Formula; Space group; System; Theory; Surface energy per unit area [J/m²]
tetragonal Ta₅Mo(110) surface; P4/mmm; -; DFT (r2SCAN); 2.63
orthorhombic FeAl₆(110) surface; Cmcm; spin polarisation off; DFT (r2SCAN); 1.32
ZrMo7; Im-3m; (411) surface; DFT (r2SCAN); 3.09
rhombohedral V₃Mo₃Si₂(112̄0) surface; R32; -; DFT (r2SCAN); 3.05